Compound  System  Method  Remark  Result
clean wz-ZnO(101̄0) surface  ordered monolayer of the phosphonic acid C11H25O4P (R-PO(OH)2 → RPO3H* + H*, R = 11-hydroxyundecyl, H* on a surface anion), coverage 2.39 molecules nm⁻², 2 per surface cell  rev-vdW-DF2  not checked against measurements; protons moved, so the layer isn't quite the equation's product  energy change per molecule on reaction of the gas with the uncoated surface (negative if energy is released) -4.02 eV; monolayer formation energy per unit area from the uncoated surface and the gas (negative if favourable) -9.6 eV/nm²
unfunctionalized RuO₂(110)  ordered monolayer of the thiol C8H18S (R-SH → RS* + H*, R = octyl, H* on a surface anion), coverage 3.4 molecules nm⁻², 2 per surface cell  r2SCAN+rVV10 on rev-vdW-DF2 geometries  not checked against measurements; r2SCAN+rVV10's magnetism here may be an artefact; without spin, though the layer may be magnetic  energy change per molecule on reaction of the gas with the uncoated surface (negative if energy is released) -2.84 eV
pristine (110) surface of rutile TiO₂  ordered monolayer of the phosphonic acid C2H7O3P (R-PO(OH)2 → RPO3H* + H*, R = ethyl, H* on a surface anion), coverage 2.61 molecules nm⁻², 1 per surface cell  rev-vdW-DF2  not checked against measurements; sensitive to the slab's thickness  energy change per molecule on reaction of the gas with the uncoated surface (negative if energy is released) -2.66 eV; monolayer formation energy per unit area from the uncoated surface and the gas (negative if favourable) -7.0 eV/nm²
bare Rh(111) substrate  ordered monolayer of the thiol C11H22S (R-SH → RS* + ½ H2, R = undec-10-enyl), coverage 5.36 molecules nm⁻², 1 per surface cell  rev-vdW-DF2  not checked against measurements  energy change per molecule on reaction of the gas with the uncoated surface (negative if energy is released) -2.62 eV; monolayer formation energy per unit area from the uncoated surface and the gas (negative if favourable) -14.1 eV/nm²; φ (uncoated substrate) 5.46 eV
bare Al(111) substrate  ordered monolayer of the carboxylic acid C11H5F17O2 (R-COOH → RCOO* + ½ H2, R = 1H,1H,2H,2H-perfluorodecyl), coverage 3.63 molecules nm⁻², 1 per surface cell  optB88-vdW on rev-vdW-DF2 geometries  not checked against measurements; a thicker slab binds a little more weakly  energy change per molecule on reaction of the gas with the uncoated surface (negative if energy is released) -3.06 eV
unfunctionalized RuAl(110)  ordered monolayer of the alkyne C10H18 (R-C≡CH → RCC* + ½ H2, R = octyl), coverage 5.32 molecules nm⁻², 2 per surface cell  r2SCAN+rVV10 on rev-vdW-DF2 geometries  not checked against measurements; r2SCAN+rVV10's magnetism here may be an artefact  energy change per molecule on reaction of the gas with the uncoated surface (negative if energy is released) -2.87 eV; φ (uncoated substrate) 4.81 eV